Crystal & Symmetry & Functional & Elastic constant C44 [GPa] & Poisson's ratio (Hill average) & Longitudinal speed of sound in a polycrystal [km/s] & Transverse speed of sound in a polycrystal [km/s] & Elastic Debye temperature [K] \\
\hline
rhombohedral CdCoC2S6 & R-3, #148 & PET-OMat-S (machine-learned potential) & 12.22 & 0.323 & 4.845 & 2.477 & 319.5 \\